Calculated properties

compound & system & method & N effective coordination number & mean N bond length [Å] \\
\hline
rock-salt GaN co-doped with 25 at.% Be and 25 at.% Zr (cation basis) & stress-free, one quasi-random Ga24Be12Zr12N48 cell & r2SCAN+rVV10 & 3.6 & 1.954 \\
zb-AlN:Sr,Sn with Sr on 8.33% and Sn on 8.33% of cation sites & stress-free, one quasi-random Al40Sr4Sn4N48 cell & r2SCAN+rVV10 & 3.7 & 1.917 \\